Calculated properties

ordered Hg0.25Cd0.75Br2 [R-3m] by r2SCAN+rVV10 → conduction-band density-of-states effective mass 0.38 m_e, CB effective density of states at 300 K 6e+18 cm^-3, energy separation to the next conduction band 1.08 eV, mh 1.9 m_e, valence band DOS mass 4.6 m_e, effective density of states for holes at T = 300 K 2.5e+20 cm^-3
Sr2InUO6 [P21/c] by r2SCAN+U → conduction-band density-of-states effective mass 3.2 m_e, CB effective density of states at 300 K 1.4e+20 cm^-3, energy difference from the first conduction band to the next with the same spin 0.07 eV, valence band DOS mass 36 m_e, effective density of states for holes at T = 300 K 5.4e+21 cm^-3, energy separation to the next valence band of the same spin 1.13 eV
NH4AlBP2O8(OH) [P21/c] by DFT-r2SCAN → conduction-band density-of-states effective mass 0.58 m_e, CB effective density of states at 300 K 1.1e+19 cm^-3, energy separation to the next conduction band 1.24 eV, mh 4.4 m_e, valence band DOS mass 11 m_e, effective density of states for holes at T = 300 K 9.5e+20 cm^-3
YNbON2 [Pmc21] by DFT-r2SCAN → conduction-band density-of-states effective mass 0.93 m_e, CB effective density of states at 300 K 2.2e+19 cm^-3, energy separation to the next conduction band 0.35 eV, mh 2.4 m_e, valence band DOS mass 4.4 m_e, effective density of states for holes at T = 300 K 2.3e+20 cm^-3
Ca3Cu2Zn2As4 [P-3m1] by DFT-r2SCAN → conduction-band density-of-states effective mass 0.53 m_e, CB effective density of states at 300 K 9.6e+18 cm^-3, energy separation to the next conduction band 0.15 eV, mh 0.24 m_e, valence band DOS mass 0.55 m_e, effective density of states for holes at T = 300 K 1e+19 cm^-3
Cd3AsI3 [Pm] by r2SCAN+rVV10 → conduction-band density-of-states effective mass 0.17 m_e, CB effective density of states at 300 K 1.7e+18 cm^-3, energy separation to the next conduction band 0.89 eV, mh 0.44 m_e, valence band DOS mass 0.93 m_e, effective density of states for holes at T = 300 K 2.3e+19 cm^-3
Cs3NpSe4 [Cmmm] by r2SCAN+rVV10 → conduction-band density-of-states effective mass 3.5 m_e, CB effective density of states at 300 K 1.7e+20 cm^-3, energy difference from the first conduction band to the next with the same spin 0.02 eV, mh 1.2 m_e, valence band DOS mass 1.6 m_e, effective density of states for holes at T = 300 K 4.9e+19 cm^-3
RbLuSe2 [P63/mmc] by r2SCAN+rVV10 → conduction-band density-of-states effective mass 1.3 m_e, CB effective density of states at 300 K 3.5e+19 cm^-3, energy separation to the next conduction band 0.23 eV, mh 0.78 m_e, valence band DOS mass 2.7 m_e, effective density of states for holes at T = 300 K 1.1e+20 cm^-3
PbGaNpO5 [C2/c] by DFT-r2SCAN → conduction-band density-of-states effective mass 6.0 m_e, CB effective density of states at 300 K 3.7e+20 cm^-3, energy difference from the first conduction band to the next with the same spin 0.01 eV, energy separation to the opposite-spin conduction band minimum 0.60 eV, mh 8.6 m_e, valence band DOS mass 5.3 m_e
K2Fe(SO4)F3 [Pbcn] by r2SCAN+U → conduction-band density-of-states effective mass 31 m_e, CB effective density of states at 300 K 4.3e+21 cm^-3, energy difference from the first conduction band to the next with the same spin 0.00 eV, mh 16 m_e, valence band DOS mass 18 m_e, effective density of states for holes at T = 300 K 1.9e+21 cm^-3
CsCrSn2Br8 [P-1] by r2SCAN+U+rVV10 → conduction-band density-of-states effective mass 6.1 m_e, CB effective density of states at 300 K 3.8e+20 cm^-3, energy difference from the first conduction band to the next with the same spin 0.09 eV, mh 2.3 m_e, valence band DOS mass 3.7 m_e, effective density of states for holes at T = 300 K 1.8e+20 cm^-3
AgBO2 [C2/m] by DFT-r2SCAN → conduction-band density-of-states effective mass 0.84 m_e, CB effective density of states at 300 K 1.9e+19 cm^-3, energy separation to the next conduction band 3.72 eV, mh 2.3 m_e, valence band DOS mass 3.9 m_e, effective density of states for holes at T = 300 K 2e+20 cm^-3
Sr3Mn2TiO9 [P-3m1] by r2SCAN+U → conduction-band density-of-states effective mass 4.2 m_e, CB effective density of states at 300 K 2.2e+20 cm^-3, energy difference from the first conduction band to the next with the same spin 0.00 eV, mh 1.9 m_e, valence band DOS mass 4.7 m_e, effective density of states for holes at T = 300 K 2.5e+20 cm^-3
BaMnFeF7 [P21/c] by r2SCAN+U → conduction-band density-of-states effective mass 35 m_e, CB effective density of states at 300 K 5.1e+21 cm^-3, energy difference from the first conduction band to the next with the same spin 0.00 eV, energy separation to the opposite-spin conduction band minimum 3.12 eV, mh 30 m_e, valence band DOS mass 12 m_e
LiPdO2 [P-1] by DFT-r2SCAN → conduction-band density-of-states effective mass 4.2 m_e, CB effective density of states at 300 K 2.1e+20 cm^-3, energy separation to the next conduction band 0.63 eV, mh 1.6 m_e, valence band DOS mass 2.2 m_e, effective density of states for holes at T = 300 K 8.3e+19 cm^-3
Cr(SO4)2 [P1] by r2SCAN+U → conduction-band density-of-states effective mass 6.4 m_e, CB effective density of states at 300 K 4.1e+20 cm^-3, energy difference from the first conduction band to the next with the same spin 0.01 eV, energy separation to the opposite-spin conduction band minimum 2.45 eV, mh 10 m_e, valence band DOS mass 5.4 m_e
LaVN3 [P1] by DFT-r2SCAN → conduction-band density-of-states effective mass 2.8 m_e, CB effective density of states at 300 K 1.2e+20 cm^-3, energy separation to the next conduction band 0.57 eV, mh 1.0 m_e, valence band DOS mass 1.2 m_e, effective density of states for holes at T = 300 K 3.3e+19 cm^-3
Ag2BeSiSe4 [I-4] by DFT-r2SCAN → conduction-band density-of-states effective mass 0.18 m_e, CB effective density of states at 300 K 1.9e+18 cm^-3, energy separation to the next conduction band 0.64 eV, mh 1.1 m_e, valence band DOS mass 3.1 m_e, effective density of states for holes at T = 300 K 1.4e+20 cm^-3
Sr4AgF10 [R-3m] by DFT-r2SCAN → conduction-band density-of-states effective mass 2.0 m_e, CB effective density of states at 300 K 6.9e+19 cm^-3, energy difference from the first conduction band to the next with the same spin 4.65 eV, energy separation to the opposite-spin conduction band minimum 4.55 eV, mh 5.1 m_e, valence band DOS mass 4.7 m_e
CaMn2O6 [C2/m] by r2SCAN+U → conduction-band density-of-states effective mass 8.6 m_e, CB effective density of states at 300 K 6.3e+20 cm^-3, energy difference from the first conduction band to the next with the same spin 0.01 eV, mh 10 m_e, valence band DOS mass 10 m_e, effective density of states for holes at T = 300 K 8.1e+20 cm^-3
LiBS3 [Pnma] by DFT-r2SCAN → conduction-band density-of-states effective mass 2.0 m_e, CB effective density of states at 300 K 7.3e+19 cm^-3, energy separation to the next conduction band 0.00 eV, mh 1.7 m_e, valence band DOS mass 2.6 m_e, effective density of states for holes at T = 300 K 1e+20 cm^-3
CaMoO3(SeO3) [P-1] by DFT-r2SCAN → conduction-band density-of-states effective mass 6.5 m_e, CB effective density of states at 300 K 4.1e+20 cm^-3, energy separation to the next conduction band 0.01 eV, mh 7.5 m_e, valence band DOS mass 9.2 m_e, effective density of states for holes at T = 300 K 7e+20 cm^-3
alpha-copper niobate by DFT-r2SCAN → conduction-band density-of-states effective mass 9.1 m_e, CB effective density of states at 300 K 6.8e+20 cm^-3, energy difference from the first conduction band to the next with the same spin 0.00 eV, mh 29 m_e, valence band DOS mass 17 m_e, effective density of states for holes at T = 300 K 1.8e+21 cm^-3
Cs3CuHg2F9 [C2/m] by DFT-r2SCAN → conduction-band density-of-states effective mass 1.5 m_e, CB effective density of states at 300 K 4.6e+19 cm^-3, energy difference from the first conduction band to the next with the same spin 0.25 eV, mh 1.8 m_e, valence band DOS mass 3.1 m_e, effective density of states for holes at T = 300 K 1.4e+20 cm^-3